Calculated properties

P42/nmc ZrO$_2$ containing 6.25 cation% Y, compensating O vacancies on 1.56% and further uncompensated O vacancies on 1.56% of the O sites, stress-free, one quasi-random Zr30Y2O62 cell; DFT-PBEsol (remark: the same calculation in r2SCAN+rVV10 missed its lab check); direction-averaged clamped-strain static permittivity: 41.5; lowest principal static dielectric constant at constant strain: 23.5; intermediate principal clamped static permittivity ε^S: 47.8; maximum principal value of the clamped static dielectric tensor (constant strain): 53.0
O-deficient, Sr-doped monoclinic HfO$_2$ (P21/c), 6.25% of cation sites holding Sr and 3.12% of O sites empty for charge neutrality, clamped to the polar phase's (001) plane at +2% biaxial strain, in its own lowest orientation, one quasi-random Hf30Sr2O62 cell; DFT (LDA) (remark: not checked against measurements); direction-averaged clamped-strain static permittivity: 17.7; low-frequency clamped dielectric constant normal to the film, long and twofold axes in-plane: 19.4; mean electronic dielectric constant: 4.84; lowest principal static dielectric constant at constant strain: 15.2; intermediate principal clamped static permittivity ε^S: 18.2; maximum principal value of the clamped static dielectric tensor (constant strain): 19.8
O-deficient, Yb-doped monoclinic Hf$_{0.5}$Zr$_{0.5}$O$_2$ (P21/c), 18.8% of cation sites holding Yb and 4.69% of O sites empty for charge neutrality, stress-free, one quasi-random Hf13Zr13Yb6O61 cell; DFT (LDA); direction-averaged clamped-strain static permittivity: 17.8; lowest principal static dielectric constant at constant strain: 15.8; intermediate principal clamped static permittivity ε^S: 17.9; maximum principal value of the clamped static dielectric tensor (constant strain): 19.7
polar orthorhombic (Pca21) HfO2 with Gd on 6.25% of the cation sites and compensating vacancies on 1.56% of the O sites, (001) film at -1% biaxial strain, one quasi-random Hf30Gd2O63 cell; DFT (r2SCAN) (remark: not checked against measurements); direction-averaged clamped-strain static permittivity: 21.1; static relative permittivity ε$_r$ along the film normal at constant strain: 22.4; mean electronic dielectric constant: 4.67; κ along the long axis a (static, fixed strain): 18.6; static dielectric constant along b at fixed strain: 22.1; static dielectric constant parallel to the polarization axis c at constant strain: 22.4
rutile TiO2, (101) film at -0.5% biaxial strain, space group P21/c, the ideal rutile cell's axes, single domain at 0 K and fixed strain; r²SCAN+rVV10 with PBEsol's Born charges and ε∞ (remark: this method missed its lab check; functionals disagree over twofold along one direction; undoped rutile TiO2 comes out much too soft); average static permittivity ⟨ε$_s$⟩: 271; total (electronic + ionic) out-of-plane dielectric constant: 352; static dielectric constant along a: 233; b-axis static k value: 223; total (ionic + electronic) dielectric constant in the c direction: 357
TiO$_2$ with a rutile-type crystal structure, (111) film strained 50% of the way to the lattice of MoO2, space group C2/c, the ideal rutile cell's axes a ≤ b, single domain at 0 K and fixed strain; r²SCAN+rVV10 with PBEsol's Born charges and ε∞ (remark: this method missed its lab check; undoped rutile TiO2 comes out much too soft); average static permittivity ⟨ε$_s$⟩: 160; total (electronic + ionic) out-of-plane dielectric constant: 177; static dielectric constant along a: 116; b-axis static k value: 116; total (ionic + electronic) dielectric constant in the c direction: 248
tetragonal (P42/nmc) Hf0.5Zr0.5O2 with S on 6.25% of the anion sites, stress-free, one quasi-random Hf16Zr16O60S4 cell; r²SCAN+rVV10 (remark: this method missed its lab check; the tetragonal cell is distorted, and is tetragonal only on average); direction-averaged clamped-strain static permittivity: 35.5; lowest principal static dielectric constant at constant strain: 20.3; intermediate principal clamped static permittivity ε^S: 37.2; maximum principal value of the clamped static dielectric tensor (constant strain): 49.1
Ga-doped polar orthorhombic ZrO$_2$ (Pca2₁) with Ga on 6.25% of cation sites and charge-compensating vacancies on 1.56% of O sites, (001) film at +3% biaxial strain, one quasi-random Zr30Ga2O63 cell; DFT-PBEsol (remark: not checked against measurements; the polar phase is strongly distorted); direction-averaged clamped-strain static permittivity: 32.5; static relative permittivity ε$_r$ along the film normal at constant strain: 35.9; mean electronic dielectric constant: 5.41; κ along the long axis a (static, fixed strain): 23.4; static dielectric constant along b at fixed strain: 38.3; static dielectric constant parallel to the polarization axis c at constant strain: 35.9
12.5 cat% Y-doped polar orthorhombic ZrO$_2$ (Pca21) with charge-compensating vacancies on 3.12% of the oxygen sites and dopants sequentially filling neighboring cation layers perpendicular to the c axis, stress-free, Zr28Y4O62 cell; DFT (r2SCAN) (remark: the polar phase is strongly distorted; linear only in small fields); direction-averaged clamped-strain static permittivity: 30.9; κ along the long axis a (static, fixed strain): 22.7; static dielectric constant along b at fixed strain: 30.2; static dielectric constant parallel to the polarization axis c at constant strain: 39.8
polar orthorhombic (Pca21) ZrO2 with Nb on 12.5% of the cation sites and compensating vacancies on 3.12% of the cation sites, stress-free, one quasi-random Zr27Nb4O64 cell; DFT (r2SCAN); direction-averaged clamped-strain static permittivity: 28.3; κ along the long axis a (static, fixed strain): 23.5; static dielectric constant along b at fixed strain: 29.1; static dielectric constant parallel to the polarization axis c at constant strain: 32.2
rutile TiO2, (111) film clamped to the lattice of SnO2, space group Cc, the ideal rutile cell's axes a ≤ b, single domain at 0 K and fixed strain; DFT (LDA) (remark: the same calculation in r2SCAN+rVV10 missed its lab check; the cell is polar, so this may be a frozen ferroelectric's response; undoped rutile TiO2 comes out much too soft); average static permittivity ⟨ε$_s$⟩: 110; total (electronic + ionic) out-of-plane dielectric constant: 144; static dielectric constant along a: 70.2; b-axis static k value: 70.2; total (ionic + electronic) dielectric constant in the c direction: 191
polar orthorhombic (Pca21) HfO2 with Nb on 3.12% of the cation sites and N on 1.56% of the anion sites, stress-free, one quasi-random Hf31NbO63N cell; DFT-PBEsol; direction-averaged clamped-strain static permittivity: 22.9; κ along the long axis a (static, fixed strain): 20.2; static dielectric constant along b at fixed strain: 25.4; static dielectric constant parallel to the polarization axis c at constant strain: 23.2
O-deficient, Mg-doped monoclinic Hf$_{0.5}$Zr$_{0.5}$O$_2$ (P21/c), 3.12% of cation sites holding Mg and 1.56% of O sites empty for charge neutrality, clamped to the polar phase's (001) plane at +3% biaxial strain, in its own lowest orientation, one quasi-random Zr16Hf15MgO63 cell; r²SCAN+rVV10 (remark: not checked against measurements); direction-averaged clamped-strain static permittivity: 18.6; low-frequency clamped dielectric constant normal to the film, long and twofold axes in-plane: 20.4; mean electronic dielectric constant: 4.64; lowest principal static dielectric constant at constant strain: 15.9; intermediate principal clamped static permittivity ε^S: 19.5; maximum principal value of the clamped static dielectric tensor (constant strain): 20.5
O-deficient, Sr-doped monoclinic ZrO$_2$ (P21/c), 3.12% of cation sites holding Sr and 1.56% of O sites empty for charge neutrality, clamped to the polar phase's (001) plane at -3% biaxial strain, in its own lowest orientation, one quasi-random Zr31SrO63 cell; DFT (LDA) (remark: not checked against measurements); direction-averaged clamped-strain static permittivity: 18.5; static ε^S$_{33}$ in the film frame, long axis along the normal and twofold axis in the plane: 16.0; mean electronic dielectric constant: 5.30; lowest principal static dielectric constant at constant strain: 15.9; intermediate principal clamped static permittivity ε^S: 19.2; maximum principal value of the clamped static dielectric tensor (constant strain): 20.5
polar o-Hf$_{0.5}$Zr$_{0.5}$O$_2$ co-doped on the cation sublattice with Lu (6.25%) and Ta (6.25%), stress-free, one quasi-random Hf14Zr14Lu2Ta2O64 cell; DFT (r2SCAN); direction-averaged clamped-strain static permittivity: 24.0; κ along the long axis a (static, fixed strain): 20.9; static dielectric constant along b at fixed strain: 26.4; static dielectric constant parallel to the polarization axis c at constant strain: 24.7
O-deficient, Gd-doped monoclinic ZrO$_2$ (P21/c), 6.25% of cation sites holding Gd and 1.56% of O sites empty for charge neutrality, clamped to the polar phase's (111) plane at +1% biaxial strain, in its own lowest orientation, one quasi-random Zr30Gd2O63 cell; DFT (r2SCAN) (remark: not checked against measurements); direction-averaged clamped-strain static permittivity: 21.4; static permittivity normal to the film at fixed strain, with its long axis at about 55° to the film's normal, its twofold axis at about 55° to the film's normal and the normal within its obtuse angle: 22.4; mean electronic dielectric constant: 4.95; lowest principal static dielectric constant at constant strain: 18.9; intermediate principal clamped static permittivity ε^S: 22.1; maximum principal value of the clamped static dielectric tensor (constant strain): 23.1
polar o-Hf$_{0.5}$Zr$_{0.5}$O$_2$ co-doped on the cation sublattice with In (12.5%) and Ta (12.5%), stress-free, one quasi-random Hf12Zr12In4Ta4O64 cell; DFT-PBEsol; direction-averaged clamped-strain static permittivity: 25.0; κ along the long axis a (static, fixed strain): 21.9; static dielectric constant along b at fixed strain: 27.5; static dielectric constant parallel to the polarization axis c at constant strain: 25.5
polar o-ZrO$_2$ co-doped on the cation sublattice with Sc (3.12%) and Nb (3.12%), stress-free, one quasi-random Zr30ScNbO64 cell; DFT (LDA); direction-averaged clamped-strain static permittivity: 24.9; κ along the long axis a (static, fixed strain): 21.6; static dielectric constant along b at fixed strain: 27.2; static dielectric constant parallel to the polarization axis c at constant strain: 25.9
perovskite-type SrTiO$_3$ in which zirconium replaces 1 of the titanium atoms in 4 formula units, (110) film at +2% biaxial strain, space group P1, pseudocubic axes a ≤ b, single domain at 0 K and fixed strain; DFT (LDA) (remark: the same calculation in r2SCAN+rVV10 missed its lab check; for one orientation of the dopants; the cell is polar, so this may be a frozen ferroelectric's response; omits the quantum motion that keeps real SrTiO3 non-polar); average static permittivity ⟨ε$_s$⟩: 92.8; total (electronic + ionic) out-of-plane dielectric constant: 116; static dielectric constant along a: 136; b-axis static k value: 91.4; total (ionic + electronic) dielectric constant in the c direction: 50.6
tetragonal polymorph of Hf$_{0.5}$Zr$_{0.5}$O$_2$ (P42/nmc) with cerium replacing 6.25% of the host cations, clamped to the polar phase's (111) plane at 0% biaxial strain, in its own lowest orientation, one quasi-random Hf15Zr15Ce2O64 cell; DFT (r2SCAN) (remark: the same calculation in r2SCAN+rVV10 missed its lab check; functionals disagree widely); direction-averaged clamped-strain static permittivity: 79.5; clamped out-of-plane static dielectric constant, with the fourfold axis tilted about 55° from the normal: 88.5; lowest principal static dielectric constant at constant strain: 19.0; intermediate principal clamped static permittivity ε^S: 93.2; maximum principal value of the clamped static dielectric tensor (constant strain): 126.5
HfO$_2$ with the monoclinic P21/c structure and 6.25% cationic substitution by Si, clamped to the polar phase's (001) plane at 0% biaxial strain, in its own lowest orientation, one quasi-random Hf30Si2O64 cell; DFT-PBEsol (remark: not checked against measurements); direction-averaged clamped-strain static permittivity: 17.8; low-frequency clamped dielectric constant normal to the film, long and twofold axes in-plane: 20.9; mean electronic dielectric constant: 4.87; lowest principal static dielectric constant at constant strain: 15.2; intermediate principal clamped static permittivity ε^S: 17.2; maximum principal value of the clamped static dielectric tensor (constant strain): 21.0
rutile TiO$_2$–SiO$_2$ with (100) superlattice ordering, 2 and 2 cation planes in turn, stress-free, space group Pmn21, the ideal rutile cell's axes, single domain at 0 K and fixed strain; r²SCAN+rVV10 with PBEsol's Born charges and ε∞ (remark: this method missed its lab check; undoped rutile TiO2 comes out much too soft); average static permittivity ⟨ε$_s$⟩: 38.2; out-of-plane static relative permittivity: 21.7; static dielectric constant along a: 21.7; b-axis static k value: 23.5; total (ionic + electronic) dielectric constant in the c direction: 69.3
TiO$_2$ with a rutile-type crystal structure, (111) film clamped to the lattice of IrO2, space group C2/m, the ideal rutile cell's axes a ≤ b, single domain at 0 K and fixed strain; r²SCAN+rVV10 with PBEsol's Born charges and ε∞ (remark: this method missed its lab check; functionals disagree on whether it's polar; its symmetry isn't settled; undoped rutile TiO2 comes out much too soft); average static permittivity ⟨ε$_s$⟩: 248; total (electronic + ionic) out-of-plane dielectric constant: 241; static dielectric constant along a: 133; b-axis static k value: 133; total (ionic + electronic) dielectric constant in the c direction: 476
polar orthorhombic (Pca21) Hf0.5Zr0.5O2 with Sr on 6.25% of the cation sites and compensating vacancies on 3.12% of the O sites, (111) film at -2% biaxial strain, one quasi-random Hf15Zr15Sr2O62 cell; DFT-PBEsol (remark: not checked against measurements); direction-averaged clamped-strain static permittivity: 25.6; static relative permittivity ε$_r$ along the film normal at constant strain: 28.3; mean electronic dielectric constant: 5.19; κ along the long axis a (static, fixed strain): 21.6; static dielectric constant along b at fixed strain: 24.7; static dielectric constant parallel to the polarization axis c at constant strain: 30.5
Ga-doped polar orthorhombic Hf$_{0.5}$Zr$_{0.5}$O$_2$ (Pca2₁) with Ga on 12.5% of cation sites and charge-compensating vacancies on 3.12% of O sites, stress-free, one quasi-random Hf14Zr14Ga4O62 cell; r²SCAN+rVV10; direction-averaged clamped-strain static permittivity: 24.0; κ along the long axis a (static, fixed strain): 19.8; static dielectric constant along b at fixed strain: 24.4; static dielectric constant parallel to the polarization axis c at constant strain: 27.9
ZrO$_2$ (monoclinic, P21/c), clamped to the polar phase's (001) plane at +1% biaxial strain, in its own lowest orientation; r²SCAN+rVV10 (remark: not checked against measurements); direction-averaged clamped-strain static permittivity: 20.6; static ε^S$_{33}$ in the film frame, long axis along the normal and twofold axis in the plane: 16.8; mean electronic dielectric constant: 4.92; lowest principal static dielectric constant at constant strain: 16.5; intermediate principal clamped static permittivity ε^S: 22.2; maximum principal value of the clamped static dielectric tensor (constant strain): 23.1
tetragonal (P42/nmc) HfO$_2$:Ca with Ca at a cation-site fraction of 3.12% and compensating V_O at an O-site fraction of 1.56%, clamped to the polar phase's (001) plane at 0% biaxial strain, in its own lowest orientation, one quasi-random Hf31CaO63 cell; DFT-PBEsol (remark: the same calculation in r2SCAN+rVV10 missed its lab check; linear only in small fields; functionals disagree widely); direction-averaged clamped-strain static permittivity: 114.1; static permittivity normal to the film at fixed strain, with its fourfold axis in the film's plane: 196.6; lowest principal static dielectric constant at constant strain: 20.3; intermediate principal clamped static permittivity ε^S: 86.0; maximum principal value of the clamped static dielectric tensor (constant strain): 236.0
P42/nmc HfO$_2$ containing 6.25 cation% La, 3.12 cation% Si and compensating vacancies on 1.56% of O sites, stress-free, one quasi-random Hf29La2SiO63 cell; DFT (LDA) (remark: the same calculation in r2SCAN+rVV10 missed its lab check; the tetragonal cell is distorted, and is tetragonal only on average; the cell is held, and may deform if free; linear only in small fields; functionals disagree widely); direction-averaged clamped-strain static permittivity: 33.0; lowest principal static dielectric constant at constant strain: 26.1; intermediate principal clamped static permittivity ε^S: 28.9; maximum principal value of the clamped static dielectric tensor (constant strain): 43.9
Ga-doped anatase TiO$_2$ (3 Ga substituting for Ti and 1 interstitial Ga per 12 formula units), lowest arrangement found, stress-free, space group P1, the ideal anatase cell's axes a ≤ b, single domain at 0 K and fixed strain; r²SCAN+rVV10 with PBEsol's Born charges and ε∞ (remark: this method missed its lab check); average static permittivity ⟨ε$_s$⟩: 36.9; static dielectric constant along a: 47.9; b-axis static k value: 40.6; total (ionic + electronic) dielectric constant in the c direction: 22.4
polar orthorhombic (Pca21) HfO2 with Ti on 9.38% of the cation sites, stress-free, one quasi-random Hf29Ti3O64 cell; DFT (r2SCAN); direction-averaged clamped-strain static permittivity: 25.6; κ along the long axis a (static, fixed strain): 21.2; static dielectric constant along b at fixed strain: 27.8; static dielectric constant parallel to the polarization axis c at constant strain: 27.7
perovskite-type CaTiO$_3$ in which zirconium replaces 6 of the titanium atoms in 8 formula units, one quasi-random cell, stress-free, space group P21, pseudocubic axes a ≤ b ≤ c, single domain at 0 K and fixed strain; r²SCAN+rVV10 with PBEsol's Born charges and ε∞ (remark: this method missed its lab check; the cell is polar, so this may be a frozen ferroelectric's response; r2SCAN+rVV10 overestimates undoped CaTiO3's permittivity); average static permittivity ⟨ε$_s$⟩: 41.1; static dielectric constant along a: 39.0; b-axis static k value: 41.8; total (ionic + electronic) dielectric constant in the c direction: 42.4
perovskite-type SrTiO$_3$ co-doped on the Sr sublattice with 1 Bi and 1 Li per 4 formula units, lowest arrangement found, stress-free, space group Pm, pseudocubic axes a ≤ b ≤ c, single domain at 0 K and fixed strain; DFT (LDA) (remark: the same calculation in r2SCAN+rVV10 missed its lab check; the cell is polar, so this may be a frozen ferroelectric's response; omits the quantum motion that keeps real SrTiO3 non-polar); average static permittivity ⟨ε$_s$⟩: 78.0; static dielectric constant along a: 98.1; b-axis static k value: 78.5; total (ionic + electronic) dielectric constant in the c direction: 57.6